Calculated properties

DFT-r2SCAN run on rhombohedral Cl6 In1 K1 Na2 (space group R-3, rhombohedral) (remark: without LO-TO splitting) finished: highest zone-center phonon frequency = 277 cm⁻¹
DFT-PBEsol run on monoclinic Nb1 O7 Sc2 Ti1 (space group Cm, monoclinic) finished: density of states within about 0.4 eV of the Fermi level = 0.334 states/eV per atom, shear modulus (Hill average) = 46.08 GPa, Young's modulus (Hill average) = 123.6 GPa, Poisson's ratio (Hill average) = 0.341, longitudinal speed of sound in a polycrystal = 7.009 km/s, transverse speed of sound in a polycrystal = 3.442 km/s
rev-vdW-DF2 run on BaSc3Al8 (space group P3m1) (remark: doubtful: it includes the strain energy of another functional's geometry) finished: formation energy = -0.35 eV per atom
SevenNet-0 (machine-learned potential) run on rhombohedral Al1 N1 Nb2 (space group R-3m, rhombohedral) (remark: doubtful: it relaxed to a cell whose proportions differ from the given one's by over 8%; without LO-TO splitting) finished: highest zone-center phonon frequency = 577 cm⁻¹
DFT-HSE06 run on orthorhombic Al3 Au5 (space group Cmmm, orthorhombic) finished: calculated band gap = 0.00 eV
DFT (LDA) run on wurtzite MgTe (space group P63mc), +1.5% biaxial strain in the (0001) plane finished: energy relative to the unstrained cell = 2.850 meV/atom, mean in-plane stress, positive in tension = 0.915 GPa
mBJ run on tetragonal Cs1 Hg1 Na1 S2 (space group I-4m2, tetragonal) finished: mean electron effective mass = 0.35 electron masses
r²SCAN+D3(BJ) run on trigonal As1 Cl1 Te1 (space group P3m1, trigonal) finished: calculated smallest direct gap = 1.327 eV
DFT-PBEsol run on cubic Al1 Co1 Hf1 Ir1 (space group F-43m, cubic) finished: elastic constant C12 = 168.2 GPa, elastic constant C44 = 105.5 GPa, largest spin moment on one atom = 0.923 μB, Poisson's ratio (Hill average) = 0.324, longitudinal speed of sound in a polycrystal = 4.922 km/s, transverse speed of sound in a polycrystal = 2.514 km/s
DFT-r2SCAN run on tetragonal Ag1 Hf2 (space group I4/mmm, tetragonal) finished: density = 12.58 g/cm³, mean distance to the nearest neighbour = 3.001 Å, lattice constant a = 3.205 Å, mean distance from the Hf site to its 12 nearest neighbours = 3.085 Å
HSE06+D3(BJ) run on trigonal Hf1 Pt1 Se3 Te1 (space group P3m1, trigonal), +1.5% biaxial strain in (0001), no Poisson relaxation finished: calculated band gap = 0.00 eV
DFT-PBEsol run on tetragonal As1 Cu1 Li2 S4 (space group I-42m, tetragonal) (remark: doubtful) finished: mean electronic relative permittivity = 8.166, long-wavelength refractive index (mean over directions) = 2.858
BLYP run on rhombohedral Ba1 Fe1 La2 (space group R3m, rhombohedral) finished: density of states within about 0.2 eV of the Fermi level = 0.946 states/eV per atom, mean Fermi velocity = 2.327 10⁵ m/s
DFT-r2SCAN run on tetragonal ordered Rb2Te0.5Se0.5 (space group P4/mmm, tetragonal) finished: volume = 47.7 Å³ per atom
DFT-HSE06 run on ZrCuAl (space group P-6m2) finished: calculated band gap = 0.00 eV
evGW0@r²SCAN run on monoclinic Ag1 Se4 Sr2 Y1 (space group P2/m, monoclinic) finished: calculated smallest direct gap = 2.642 eV
DFT-PBEsol run on Ti2AlSiGe (space group Imm2), on the lattice of Hf2AlSiGe finished: lowest optical phonon at the zone centre (negative if imaginary) = 90.76 cm⁻¹
DFT-PBEsol run on Ag5Al3 (space group Cmmm) finished: formation energy = -0.09 eV per atom
DFT-r2SCAN run on cubic At1 Hg1 (space group F-43m, cubic) (remark: without LO-TO splitting) finished: highest zone-center phonon frequency = 53 cm⁻¹
DFT-HSE06 run on wurtzite LiCl finished: calculated smallest direct gap = 7.347 eV [observed: LiCl (NaCl structure, Fm-3m): band gap = 9.4 eV]
r²SCAN+SOC run on rhombohedral ordered Hg0.2Zn0.8S0.2Se0.8 (space group R3m, rhombohedral), biaxial ε_∥ = +1%, (10-10) plane finished: calculated band gap = 0.52 eV
rev-vdW-DF2 run on Ta3S2 (space group I4/mmm) finished: formation energy = -0.76 eV per atom
DFT-r2SCAN run on LiAuSn (space group P63/mmc) finished: formation energy = -0.43 eV per atom
DFT-r2SCAN run on monoclinic Al1 N3 Sc2 (space group C2/m, monoclinic), with the lattice vectors of Sc2GaN3 (remark: without LO-TO splitting) finished: highest zone-center phonon frequency = 735 cm⁻¹
DFT-HSE06 run on rhombohedral Au3 Nb1 S3 Te1 (space group R3m, rhombohedral) finished: density = 6.916 g/cm³, mean distance to the nearest neighbour = 2.434 Å, lattice constant a = 8.703 Å, lattice constant c = 9.965 Å, mean distance from S to its 4 nearest neighbours = 2.474 Å
SevenNet-0 (machine-learned potential) run on orthorhombic Ru3 Zn1 (space group Pmmm, orthorhombic) finished: lowest optical phonon at the zone centre (negative if imaginary) = 27.49 cm⁻¹
PBEsol+D3 run on hexagonal Br6 Cd2 Sr1 (space group P-62m, hexagonal) finished: calculated smallest direct gap = 0.939 eV
vdW-DF-C09 run on rhombohedral Co1 Ge1 Ni1 Si3 (space group R3m, rhombohedral), +1.6% uniaxial deformation along [0001], cell otherwise fixed finished: density of states within about 0.2 eV of the Fermi level = 0.197 states/eV per atom, energy relative to the unstrained cell = 2.613 meV/atom, uniaxial stress, positive in tension = 3.581 GPa
MACE-MPA-0 (machine-learned potential) run on V4MoAl (space group P4/mmm) finished: bulk modulus = 178 GPa
DFT-r2SCAN run on In3GaTeS3 (space group Pm), +0.5% biaxial strain in the (001) plane finished: lowest optical phonon at the zone centre (negative if imaginary) = 42.36 cm⁻¹, mean electronic relative permittivity = 9.117, long-wavelength refractive index (mean over directions) = 3.019
SevenNet-0 (machine-learned potential) run on Zn2BiSbO6 (space group R-3) finished: shear modulus (Hill average) = 42.73 GPa, Young's modulus (Hill average) = 115.4 GPa, elastic constant C11 = 221.4 GPa, elastic constant C12 = 113.5 GPa, elastic constant C13 = 94.40 GPa, elastic constant C33 = 146.8 GPa
DFT-HSE06 run on BaZnTe2O7 (space group Ama2), -3% biaxial strain in the (001) plane, other dimensions held finished: mean distance to the nearest neighbour = 1.967 Å, shortest distance from Ba to its first shell of neighbours = 2.740 Å, longest distance from Ba to its first shell of neighbours = 2.922 Å